DFT results

According to PBE, Mn2Rh2SbPb3 (Pm, #6) has a DOS near EF (about ±0.4 eV) of 0.567 states/eV per atom and a maximum local spin moment of 3.529 Bohr magnetons.

According to r2SCAN, Hg2Cd4Se5Te (P3m1, #156) has an E_f of -0.55 eV/atom.

According to BLYP, Co3In2Te2 (R-3m, #166) (AFM stacking of FM (0001) layers) (remark: doubtful: it includes the strain energy of another functional's geometry) has an energy relative to the ferromagnetically initialized state of 27.77 meV per Co atom.

At the PBEsol level, ordered ZnSe0.5Te0.5 (R3m, #160) shows a volume of 25.2 Å³/atom.

According to PBEsol, LaS (Fm-3m) (on the lattice of LaSe) has an elastic tensor component C44 of 24.62 GPa, a Poisson's ratio from the Hill-averaged bulk and shear moduli of 0.232, a longitudinal sound speed in the polycrystalline material of 4.366 km s⁻¹, an aggregate shear-wave velocity VS of 2.579 km s⁻¹ and a Debye temperature from elastic constants of 282.6 K. Experiment gives unstrained LaS (NaCl type, Fm-3m) a Debye temperature of 276 K (calorimetric, from specific heat at helium temperatures).

At the LAK level, PbSrTi2O6 (P4/mmm, #123) (remark: doubtful: it includes the strain energy of another functional's geometry) shows an E_f of -3.08 eV/atom.

According to Stillinger-Weber (force field), ordered Cd0.75Zn0.25S0.75Se0.25 (R3m, #160) (+2.4% isotropic strain within the (10-10) plane) (remark: without LO-TO splitting) has a maximum zone-center phonon frequency (no LO-TO splitting) of 402 cm-1.

At the LDA level, Al2Ga3N3As2 (R3m, #160) (remark: doubtful) shows a DOS near EF (about ±0.2 eV) of 0.196 states/eV per atom.